Crystal	Case	Functional	Remark	Result
non-crystalline InGaZnO4	nearest metal to an H on metal at interstitial H (charge -1)	LAK ΔSCF on r²SCAN geometries	not checked against measurements; a learned potential made the glass; some sites aren't minima in HSE06; some sites include a lasting rearrangement of the glass; most sites probably have a lower form	Ga 2p XPS BE shift variability between sites where the probed atom is Ga (1 SD, n = 18) 0.24 eV
amorphous InGaO_x (In/Ga = 2/1)	metal with a share of the trapped electrons at interstitial H (charge -1; with two electrons trapped on metals)	r²SCAN ΔSCF	not checked against measurements; a learned potential made the glass; most sites may ionize in a larger cell; some sites aren't minima in HSE06; most sites include a lasting rearrangement of the glass; most sites are probably less stable than at charge +1	Ga 2p XPS BE shift variability between sites where the probed atom is Ga (1 SD, n = 10) 0.21 eV